According to LAK on r2SCAN geometries, an O atom (bonded to 1 In and 2 Ga at 1.84 to 2.11 Å) (the higher in coupling of 2 such) in a-InGaZnO₄ at a low density of 5.24 g/cm³ (non-defective cell, melt-quench realization 1) (remark: such values missed their lab check; a learned potential made the glass) has a nuclear quadrupole coupling constant C_Q of ¹⁷O of 4.76 MHz.